{"compound": "Y2Rh5Zn2Sn", "space_group": "P4/mbm", "method": "DFT-r2SCAN", "number of electrons in occupied 4d states per Y atom": 2.0, "barycentre of the filled part of the Y 4d band referenced to the Fermi energy [eV]": -2.61, "number of electrons in occupied 4d states per Rh atom": 8.5, "barycentre of the filled part of the Rh 4d band referenced to the Fermi energy [eV]": -2.10, "number of electrons in occupied 3d states per Zn atom": 9.9, "barycentre of the filled part of the Zn 3d band referenced to the Fermi energy [eV]": -7.20}